Calculated properties

We ran SOGGA on monoclinic Al2 Co1 Pd4 Pt2 in Cm, no. 8 (remark: doubtful: it includes the strain energy of another functional's geometry) and found that its mixing enthalpy with respect to Fmmm Pd$_6$CoAl$_2$ and Fmmm Pt$_6$CoAl$_2$ is -6.564 meV/atom.